a shorted capacitor of wurtzite Al0.67Sc0.33N (0001) between Pt(111) electrodes, 8 cation planes thick, ordered alloy with zigzag chains of the rarer cation, fcc Pt strained to fit the film, single domain, with 1/3 O added for each outermost cation at its top interface, polarized away from the top interface
functional: LDA on r²SCAN+rVV10 geometries
remark: not checked against measurements; an interface reacted
n-type Schottky barrier shift at the top interface with respect to the stoichiometric case: -0.30 eV

amorphous In-Zn oxide (In:Zn = 5:1), O atom (bonded to 2 In and 1 Zn; 2.66 Å from the defect) at an O vacancy holding two H (charge 0; as two H on metals; the missing O was bonded to 3 In; nearest metals In at 2.0 Å, In at 2.3 Å, In at 2.5 Å, Zn at 2.9 Å and In at 3.4 Å)
functional: LAK on r²SCAN geometries
remark: such values missed their lab check; a learned potential made the glass
¹⁷O quadrupolar coupling constant C_Q: 4.34 MHz

reaction HfNF3* + H* → HfNF2* + HF* on the Hf/N-terminated HfN(100) surface
functional: harmonic transition-state theory on rev-vdW-DF2
remark: this method missed its lab check on barriers; a much lower path may exist; the saddle is mainly another motion than the bond's breaking; a reactant or product has no intact minimum
log₁₀(k_1/s⁻¹), forward step, per site with θ = 1 for each adsorbed reactant, T = 200 °C: -22.1
log₁₀(k_1/s⁻¹), forward step, per site with θ = 1 for each adsorbed reactant, T = 300 °C: -15.7
log₁₀(k_1/s⁻¹), forward step, per site with θ = 1 for each adsorbed reactant, T = 400 °C: -11.2

ordered Hf0.5Zr0.5O2 (space group Pc, monoclinic), Si_{Hf}-Si_{Hf} complex, polar orthorhombic phase, Hf and Zr in alternate (001) planes, charge 0, C1 symmetry, local vibrational mode: the highest of 3 found about its light atoms, mostly of atoms other than the defect's Si and Si
functional: r²SCAN
remark: its lab check passed, but had no case like this; may lie within the host's longitudinal optical band
isotopic shift of the harmonic frequency on replacing both ²⁸Si atoms of the defect with ³⁰Si: -1.4 1/cm
harmonic wavenumber shift Δν for ¹⁸O-for-¹⁶O substitution at one oxygen atom 1.71 Å from the defect's silicon: -22.2 1/cm

zinc blende GaAs (space group F-43m, cubic), Va_{Ga}-C_{As} complex, N↑ − N↓ equivalent to 2 μB at q = -2 and 1 μB at q = -3
functional: HSE06
remark: the pair isn't bound at some charges; such energies were too low in their lab check
vertical luminescence energy for conduction-band electron capture, initial defect charge -2: 0.46 eV
Franck-Condon photoionization energy for electron release from charge -3: 0.82 eV
vertical emission energy for radiative capture of a hole by the defect in charge state -3: 0.53 eV
Franck-Condon photoionization energy for hole release from charge -2: 0.89 eV

free-standing rutile (P42/mnm) GeO2(101) slab with 6 cation layers, 2×1 slab, coverage of 5 HF per 46 Å² on each face
functional: one-shot HSE06 on r²SCAN+rVV10 orbitals and geometries
remark: not checked against measurements
E_surf (mean of both faces, relative to the crystal and free HF at 0 K): -0.81 J/m²
E − E(bulk P42/mnm rutile + free HF) at 0 K: -195.6 meV per cation
[E(slab + n HF) − E(bare slab) − n E(HF)]/n: -1.396 eV

MgCl2 on GaS (antiparallel heterobilayer, AbbA CbA stacking), stacking sequence read from the bottom up, capital letters denote anions, lattice-matched by strain
functional: rev-vdW-DF2
remark: not checked against measurements
valence band edge referenced to the upper vacuum level: -6.282 eV
conduction band minimum relative to the top vacuum level: -3.896 eV

Co atom dissolved interstitially in amorphous GeSe, mean of per-cell minimum-energy sites
functional: r²SCAN+rVV10 on r²SCAN geometries
remark: not checked against measurements; a learned potential made the glass
(+2/+3) level relative to the valence band maximum: 0.13 eV